Simulation summary

When BeMg₂B₂O₆ (No. 34) is calculated with PBEsol, the mean distance from Be to its 6 nearest neighbours is 1.963 Å.